Computed values

formula  symmetry  theory  formation energy [eV/atom]
WAu5Pd2  Fmmm  DFT-PBEsol  0.1